First-principles data

We ran OFR2 on MoRh6Ga in P4/mmm and found that its V/N is 13.7 Å3/atom.

When Sb substituting for Ca in CaMoO3 in Pnma (12.5% Sb) is calculated with r2SCAN+SOC, the near-Fermi-level density of states (DOS, window half-width ≈ 0.4 eV) is 0.505 states/eV per atom.

When Hf_Zr in Mg2ZrIr3 in P2/m (1 in 8) is calculated with HSE, the near-Fermi-level density of states (DOS, window half-width ≈ 0.4 eV) is 0.242 states/eV per atom.

We ran HSE on the (1 0 0) face of SrBe2PAs in I4mm (5.6 Å film) (remark: doubtful: the cells may differ in a second way, such as a distortion that only some of them made, so their differences needn't come from the stated change) and found that its valence band maximum below the vacuum level is 4.07 eV.